First-principles data

[GGA-PBEsol] orthorhombic barium zirconium oxide (No. 65), neutral Zr vacancy, referenced to the elemental phases, 30 atoms per supercell, biaxial ε∥ = +0.8% in (110) (remark: doubtful: it includes the strain energy of another functional's geometry): formation energy = 16.62 eV
[PBE+D3(BJ)] HfZrS4 (P2/m), sheet, 1 layer: cleavage energy = 0.40 J/m2
[AM05] cubic stannous telluride, neutral Te vacancy, tellurium-rich, 32 atoms/cell (remark: doubtful: it includes the strain energy of another functional's geometry): formation energy = 1.79 eV
[optB88-vdW] bcc molybdenum, (001) surface plane, 6.3 Å thick film: work function = 4.09 eV; vs observed: work function 4.5 eV (single crystal, (001) face, thermionic emission)
[rVV10] C15 TaV2 (No. 227), Ta-site W, 1 of 8 replaced: density of states within about 0.4 eV of the Fermi level = 1.298 states/eV per atom
[TPSS] Zr2N (P42/mnm), neutral Zr vacancy, 24-atom cell (remark: doubtful: the average over energy may be far from the value at the Fermi level itself, and can even change the other way): density of states within about 0.4 eV of the Fermi level = 0.608 states/eV per atom
[GGA-PBEsol] orthorhombic palladium monogermanide, (001) surface plane, 12.4 Å thick film: surface energy = 1.44 J/m2
[GGA-PBEsol] tetragonal molybdenum mononitride (No. 139), (110) surface plane, 6.0 Å thick film: mean distance to the nearest neighbour = 2.006 Å, distance between the film's outermost nuclei = 4.158 Å, shortest distance between two atoms = 1.974 Å
[Stillinger-Weber (force field)] Zn2TeSe (Pmc21): volume = 25.6 Å³/atom
[mBJ] trigonal Al3PAsSb (No. 156), P-site Se, 1 of 4 replaced (remark: doubtful): net spin moment of the cell = 0.116 μB, largest spin moment on one atom = 0.004 μB
[GGA-PBEsol] Si2GeS6 (C2): density = 2.754 g/cm³, mean distance to the nearest neighbour = 2.151 Å, lattice constant a = 10.24 Å, lattice constant b = 5.571 Å, lattice constant c = 6.789 Å, β of the conventional cell = 91.19 °
[r²SCAN] orthorhombic tin silicide SnSi5 (No. 44), (010) surface plane, H-passivated thin film, t = 11.9 Å: surface energy relative to the bulk and H2 molecules = 0.147 J/m²